Si-I, substitutional N paired with substitutional Zn, charge 0, spin 1/2, about Cs symmetry, nucleus: Si with 4 Si at 2.35 to 2.36 Å, 3.84 Å from the atom with the most spin, mean of 2 alike | r2SCAN on HSE06 geometries | net spin on the atom (in its Voronoi cell) 0.016 electrons
alpha-quartz SiO2 in P3221, Ag on Si's site, charge -2, spin 1/2, about C2 symmetry, nucleus: Si with 4 O at 1.55 to 1.66 Å, 3.34 Å from the atom with the most spin, mean of 2 alike | PBEsol on HSE06 geometries | net spin on the atom (in its Voronoi cell) 0.005 electrons
4H-SiC, substitutional B impurity at the C site paired with a substitutional N impurity at the C site, 4H polytype, charge +1, spin 1/2, on the hexagonal site of C and the quasi-cubic site of C, about C1 symmetry, nucleus: C with 4 Si at 1.89 to 1.91 Å, 3.07 Å from the atom with the most spin | r2SCAN on HSE06 geometries | net spin on the atom (in its Voronoi cell) 0.098 electrons
beta-Si3N4 in P63/m, P on Si's site next to interstitial O, charge 0, spin 1/2, about Cs symmetry, nucleus: Si with 4 N at 1.72 to 1.73 Å, 1.72 Å from the atom with the most spin, mean of 2 alike | PBEsol on HSE06 geometries | net spin on the atom (in its Voronoi cell) 0.011 electrons
m-HfO₂, interstitial O, charge +1, spin 1/2, about C1 symmetry, nucleus: Hf with 7 O at 2.05 to 2.26 Å, 3.22 Å from the atom with the most spin | HSE06 hybrid DFT | net spin on the atom (in its Voronoi cell) -0.002 electrons | net d spin on the atom (in its PAW sphere) -0.002 electrons